Simulation summary

DFT (r2SCAN) gives Sc2YN3 (space group P-3m1) (remark: without LO-TO splitting) a top zone-centre optical mode of 635 cm^-1.
PET-OMAD-S (machine-learned potential) gives a two-dimensional crystal of BiSbSe3 an in-plane ⟨Y_2D⟩ of 46.66 N/m.
MACE-MPA-0 (machine-learned potential) predicts that TiZrGe2 (space group Pmmn) has a volume per atom of 17.7 Å^3/atom.
DFT (r2SCAN) predicts that kappa-Al2O3 (-1.2% isotropic strain within the (010) plane) has a strain energy of 3.592 meV/atom and a direction-averaged in-plane stress σ_ip (positive for tension) of -5.085 GPa.
PET-OMat-S (machine-learned potential) gives In3PAs2 (space group P3m1) a ΔE_f of -0.23 eV/atom.
DFT-PBE gives GaIn3P4 (space group R3m) (remark: doubtful: it includes the strain energy of another functional's geometry) a ΔE_f of -0.25 eV/atom.
SevenNet-l3i5 (machine-learned potential) predicts that a two-dimensional crystal of GeSSe (+2% equibiaxial in-plane strain) has a strain energy of 7.851 meV/atom and an avg. in-plane σ_2D (tension > 0) of 1.635 N/m.
DFT-PBE predicts that Ga6CrTb2Ge2 (space group P4/mmm) has a ΔE_f of -0.37 eV/atom.